Calculated properties

We ran DFT-LDA on Fe1 Ir3 (P4/mmm, #123) (+3.6% biaxial strain in the (110) plane, other dimensions held) and found that its magnetic moment is 0.0 μ_B/atom.
When Fe3 Ga1 (Immm, #71) (+2% uniaxial strain along [010]) is calculated with DFT (PBEsol), the magnetic moment is 1.6 μ_B/atom.
We ran DFT (PBEsol) on In2 Ti1 Y2 (Immm, #71) (remark: doubtful: two programs disagree under PBEsol) and found that its magnetic moment is 0.3 μ_B/atom.
When Cr2 N1 O1 Sc4 Zr2 (I4/mmm, #139) is calculated with DFT (PBEsol), the magnetic moment is 0.5 μ_B/atom.
When Fe1 Ni1 P1 (P-62m, #189) (+5.4% shear strain between [11-20] and [0001]) is calculated with DFT-LDA, the magnetic moment is 0.4 μ_B/atom.
When Gd3AlC (Pm-3m) (-2.4% biaxial strain in the (001) plane) is calculated with DFT-LDA, the magnetic moment is 4.2 μ_B/atom.
When F3 In1 V1 (Pm-3m, #221) (-2% biaxial strain in the (111) plane) is calculated with HSE06 hybrid DFT, the magnetic moment is 0.0 μ_B/atom.
We ran DFT (PBEsol) on Hf1 K2 O6 Ru1 (Fm-3m, #225) and found that its magnetic moment is 0.0 μ_B/atom.
We ran TASK on Ba2 In1 O6 Ru1 (Fm-3m, #225) (remark: not the ground state) and found that its magnetic moment is 0.3 μ_B/atom.
When Co1 In1 Sc2 (P4/mmm, #123) is calculated with HSE06 hybrid DFT, the magnetic moment is 0.3 μ_B/atom.
We ran HISS on B1 Co3 Sc1 (Pm-3m, #221) and found that its magnetic moment is 1.0 μ_B/atom.
When Co5 Ti1 (Cmmm, #65) (on the lattice of TiIr5) is calculated with LDA (VWN) (remark: doubtful), the magnetic moment is 1.1 μ_B/atom.